C6H18Cl2MnN18O4 [P3, #143]
functional: r2SCAN+rVV10
energy of formation: -0.09 eV per atom

ScZrCoGe2 [C2/m]
functional: r2SCAN meta-GGA
electrons per atom (filled shells, Sc 3d): 1.9
band centre from the Fermi level (filled shells, Sc 3d): -2.12 eV
electrons per atom (filled shells, Zr 4d): 3.1
band centre from the Fermi level (filled shells, Zr 4d): -1.78 eV
electrons per atom (filled shells, Co 3d): 7.9
band centre from the Fermi level (filled shells, Co 3d): -1.98 eV

Mn2Si4O11 [P-1, #2]
functional: r2SCAN+U
electrons per atom (filled shells, Mn 3d): 4.9
band centre from the valence band top (filled shells, Mn 3d): -3.20 eV
electrons per atom (filled shells, Si 3p): 0.9
band centre from the valence band top (filled shells, Si 3p): -4.85 eV
electrons per atom (filled shells, O 2p): 5.1
band centre from the valence band top (filled shells, O 2p): -3.08 eV

GaRu2Y2 [Immm, #71]
functional: r2SCAN meta-GGA
nearest neighbours (Ru–Ru): 2.52 Å
nearest neighbours (Ru–Ga): 2.61 Å
nearest neighbours (Y–Ru): 2.94 Å

RbAg2PS4 [I-42m]
functional: HSE06 hybrid DFT
calculated least direct gap: 2.90 eV
calculated band gap with spin-orbit coupling: 2.29 eV

ZnLiRbBr4 [P21/m, #11]
functional: r2SCAN+rVV10
distance to the next valence band: 0.32 eV

LaLiCs2At6 [Fm-3m, #225]
functional: r2SCAN+rVV10
distance to the next valence band: 0.00 eV

AuPdNiTi [I-4m2, #119]
functional: r2SCAN meta-GGA
nearest neighbours (Ni–Au): 2.73 Å
nearest neighbours (Ti–Ni): 2.73 Å
nearest neighbours (Ti–Pd): 2.73 Å

Pu2YK3O9 [P-3m1, #164]
functional: r2SCAN shifted to the HSE06 gap
refractive index at long wavelengths: 2.14
electronic permittivity: 4.56
refractive index at 589 nm: 2.27
birefringence at long wavelengths: 0.020
birefringence at 589 nm: 0.030
onset of direct absorption at 1 per μm: 2.83 eV

Sn4InAg15 [P4/mmm, #123]
functional: r2SCAN meta-GGA
volume: 18.8 Å³ per atom

Ta2Ni2Ga [Cmmm]
functional: r2SCAN meta-GGA
states at Fermi level with spin-orbit coupling: 0.56 per eV per atom

RbLaSe4 [P4/nbm]
functional: r2SCAN+rVV10
quadrupole coupling size (La): 8.61 MHz
highest NQR line (La): 1.85 MHz
field gradient Vzz (Se): 55.6 ×10²¹ V/m²
field gradient's asymmetry (Se): 0.06

SnBa2Te3 [C2/c, #15]
functional: r2SCAN+rVV10
nearest neighbours (Sn–Te): 2.97 Å
nearest neighbours (Ba–Te): 3.45 Å

Y2CaP [R-3m, #166]
functional: r2SCAN+rVV10
permittivity at 633 nm (ε1): -2.1
permittivity at 633 nm (ε2): 6.3

Rh5Ba2Ge4 [Fmmm, #69]
functional: r2SCAN meta-GGA
colour CIELAB (L*): 74
colour CIELAB (a*): 2
colour CIELAB (b*): 7
colour CIELAB (C*): 7

In4SeS5 [Pmmn]
functional: r2SCAN+rVV10
electron density of states mass: 0.14 m_e
effective density of conduction states at 300 K: 1.3e+18 per cm³
distance to the next conduction band: 1.25 eV
hole mass: 0.99 m_e
hole density of states mass: 2.0 m_e
effective density of valence states at 300 K: 7.3e+19 per cm³